DFT results

Compound & Symmetry & Case & Method & Result \\
\hline
SrCaPt2Ga2 & P-3m1 & on the lattice of SrYPt2Ga2 & LDA (VWN) & density of states within about 0.2 eV of the Fermi level 0.587 states/eV per atom \\
CaGa$_2$Pd$_4$Y & P-6m2, no. 187 & - & r²SCAN & density of states within about 0.2 eV of the Fermi level 0.479 states/eV per atom \\
Be$_2$Nb & P6/mmm, no. 191 & - & MS-B86bl & density of states within about 0.2 eV of the Fermi level 0.365 states/eV per atom; mean Fermi velocity 4.899 10⁵ m/s \\
MoNiO$_3$ & R-3, no. 148 & - & PBEsol+SOC & density of states within about 0.2 eV of the Fermi level 0.388 states/eV per atom; largest spin moment on one atom 1.091 μB; largest orbital moment on one atom, in size 0.102 μB \\
AsAu$_5$Y & P4/mmm, no. 123 & - & LDA (VWN) & density of states within about 0.2 eV of the Fermi level 0.428 states/eV per atom \\
MnP-type PW & Pnma, no. 62 & [100] axis strained uniaxially by +1% & LDA & density of states within about 0.2 eV of the Fermi level 0.423 states/eV per atom \\
HfMoS$_6$Ta & P3m1, no. 156 & - & HSE06+D3(BJ) & density of states within about 0.2 eV of the Fermi level 0.216 states/eV per atom \\
Mn$_2$NbTa & P4/mmm, no. 123 & - & vdW-DF & density of states within about 0.2 eV of the Fermi level 0.320 states/eV per atom; mean Fermi velocity 4.508 10⁵ m/s \\